Computed values

[r2SCAN] CdMnSeTe (R3m), spins ferromagnetic: volume per atom = 30.1 Å³/atom